Calculated properties

Compound & Space group & Functional & Computed widest band gap in the vicinity of the Fermi level [eV] & Computed HOMO-LUMO gap [eV] \\
\hline
ZnHfN$_2$ & I$\bar{4}$2d, #122 & r2SCAN+rVV10 & 2.502 & 2.502 \\